First-principles data

| crystal | case | functional | remark | result |
|---|---|---|---|---|
| Si(110) surface with each topmost Si atom capped by one hydrogen atom | reaction Si-H* + PH3 → Si-PH2* + H2, 1.25 nm² cell | r2SCAN+rVV10 | - | H-H distance at the transition state (a bond that the reaction forms) 1.07 Å; P-Si distance at the transition state (a bond that the reaction forms) 2.49 Å; Si-H distance at the transition state (a bond that the reaction breaks) 1.78 Å; P-H distance at the transition state (a bond that the reaction breaks) 1.61 Å; lower bound on the transition state's imaginary frequency 1318 cm-1 |
| otherwise H-covered Ge(001)-2×1 | reaction SiH3* + H* → SiH2* + H2(g) (elimination from an adsorbed fragment; the group's H leaves with the other site's H) at the two atoms of one dimer (Ge-SiH3 and Ge-H), 2.56 nm² cell | r2SCAN+rVV10 | - | H-H distance at the transition state (a bond that the reaction forms) 0.77 Å; Si-H distance at the transition state (a bond that the reaction breaks) 2.49 Å; Ge-H distance at the transition state (a bond that the reaction breaks) 2.56 Å; lower bound on the transition state's imaginary frequency 182 cm-1 |
| amorphous Si2N2O with 1.7 NH2, 3.4 OH and 3.4 NH per nm² | reaction N-H* + Si2H6 → N-SiH2(SiH3)* + H2, 1.18 nm² cell | r2SCAN+rVV10 | one patch of a glass that a learned potential made; the slab has a lower form | H-H distance at the transition state (a bond that the reaction forms) 1.68 Å; Si-N distance at the transition state (a bond that the reaction forms) 1.86 Å; N-H distance at the transition state (a bond that the reaction breaks) 1.05 Å; Si-H distance at the transition state (a bond that the reaction breaks) 2.34 Å; lower bound on the transition state's imaginary frequency 244 cm-1 |
| otherwise adsorbate-free Si(001)-(2×1) slab containing rebonded SB steps | reaction H* + H* → H2(g) (recombinative desorption) at two neighbouring rebonded atoms at a step's foot (Ge-H and Ge-H), 4.73 nm² cell | r2SCAN+rVV10 | a structure isn't fully relaxed; the steps were kept buckled, though a level form with spins is lower in some methods | H-H distance at the transition state (a bond that the reaction forms) 0.95 Å; Ge-H distance at the transition state (a bond that the reaction breaks, shorter of two) 1.91 Å; Ge-H distance at the transition state (a bond that the reaction breaks, longer of two) 1.91 Å; lower bound on the transition state's imaginary frequency 311 cm-1 |